Calculated properties

1. BiHg2Dy5 [I4/mcm]: DFT-r2SCAN density 10.62 g/cm³, energy above competing phases 13 meV/atom, states at Fermi level 0.54 per eV per atom
2. V2O5 [P4/n]: DFT-r2SCAN density 3.41 g/cm³, energy above competing phases -67 meV/atom, cohesive energy 5.84 eV/atom [observed: V2O5 (Pmmn): cohesive energy 5.68 eV per atom (atomization enthalpy at 298 K, from measured heats, thermochemical cycle); V2O5 (shcherbinaite, Pmmn): density 3.36 g/cm³ (synthetic)]
3. K2SiAs2 [Ibam]: DFT-r2SCAN density 2.87 g/cm³, energy above competing phases -90 meV/atom, cohesive energy 3.01 eV/atom
4. spinel In2ZnO4: DFT-r2SCAN density 6.70 g/cm³, energy above competing phases 32 meV/atom, cohesive energy 4.25 eV/atom
5. CoGdCsO3 [Cmcm]: r2SCAN+U density 5.91 g/cm³, energy above competing phases 32 meV/atom
6. Al2Sc6N [Fm-3m]: DFT-r2SCAN density 3.22 g/cm³, energy above competing phases 50 meV/atom, cohesive energy 4.76 eV/atom, states at Fermi level 0.90 per eV per atom
7. Ag2PdY [I4/mmm]: DFT-r2SCAN density 9.04 g/cm³, energy above competing phases 13 meV/atom, cohesive energy 3.97 eV/atom, states at Fermi level 0.32 per eV per atom
8. hexagonal GaN: DFT-r2SCAN density 6.11 g/cm³, energy above competing phases -646 meV/atom, cohesive energy 4.47 eV/atom [observed: density 6.1 g/cm³ (wurtzite, 300 K), cohesive energy 206 kcal/mol]
9. BaSr2O3 [P-3m1]: DFT-r2SCAN density 5.40 g/cm³, energy above competing phases 20 meV/atom, cohesive energy 5.24 eV/atom
10. TiSc [P-6m2]: DFT-r2SCAN density 3.69 g/cm³, energy above competing phases 122 meV/atom, cohesive energy 4.23 eV/atom, states at Fermi level 1.13 per eV per atom
11. KNa2AgO2 [Pnnm]: DFT-r2SCAN density 3.47 g/cm³, energy above competing phases 8 meV/atom, cohesive energy 3.05 eV/atom
12. Ni3Li2F8 [C2/m]: r2SCAN+U density 3.92 g/cm³, energy above competing phases 41 meV/atom
13. Zn3RuTm2 [R-3m]: DFT-r2SCAN density 10.05 g/cm³, energy above competing phases -2 meV/atom, states at Fermi level 0.48 per eV per atom
14. Cd3BeS4 [Pmn21]: r2SCAN+rVV10 density 4.52 g/cm³, energy above competing phases 19 meV/atom, cohesive energy 3.40 eV/atom
15. InHfAu2 [Fm-3m]: DFT-PBEsol density 15.22 g/cm³, energy above competing phases 45 meV/atom, states at Fermi level 0.29 per eV per atom
16. Ni3K2F8 [R-3m]: r2SCAN+U density 3.48 g/cm³, energy above competing phases 71 meV/atom